DFT results

Boltzmann equation in r2SCAN+U predicts that magnesium chromite (space group Fd-3m) (temperature: 600) (remark: without scattering by spins) has a mean phonon thermal conductivity κ_ph at 600 K calculated using r2SCAN with a Hubbard U correction of 24.1 W/m·K, a lowest directional κ_L at 600 K (r2SCAN+U, phonon BTE) of 24.06 W/m·K and a κ_L,max/κ_L,min at 600 K from the r²SCAN+U phonon BTE of 1.00.